With BEEF-vdW, we obtain for a (110) film of LaAgCu (about 8 Å thick (on the ordered crystal's own axes)) a mean density of states in a window of roughly ±0.2 eV centred on EF of 0.833 states/eV per atom.
Calculations on a neutral titanium interstitial in MnTiF6 (space group R-3, #148) (simulation box of 32 atoms) with GAM yield a total magnetic moment per cell of 24 Bohr magnetons and a largest single-site spin moment (m_max) of 4.611 Bohr magnetons.